Crystal; Space group; System; Theory; E_f [eV per atom]
rhombohedral CsVF3; R3m, #160; -; r²SCAN+U; -3.05
tetragonal Li3NbO4; P4_122, #91; -; r2SCAN meta-GGA; -2.62
triclinic Hf4PtSi5; P-1, #2; -; r2SCAN meta-GGA; -0.79
SrAgAl; Ima2; -; r2SCAN meta-GGA; -0.27
monoclinic NH4Mo2F13; C2, #5; -; r²SCAN+rVV10; -2.18
hexagonal CaMn3Cu2; P6/mmm, #191; -; r2SCAN meta-GGA; 0.02
trigonal MgCoC; P3, #143; -; r2SCAN meta-GGA; 0.07
CuSi; P63/mmc; -; r2SCAN meta-GGA; 0.13
monoclinic ScZr3N5; Cm, #8; without spin polarization; r2SCAN meta-GGA; -1.86
trigonal TiV2Pd9; P-3m1, #164; -; r2SCAN meta-GGA; -0.40
orthorhombic Y5B2; Cmmm, #65; -; r2SCAN meta-GGA; -0.17
monoclinic MnCoIrSi; C2, #5; -; r2SCAN meta-GGA; -0.34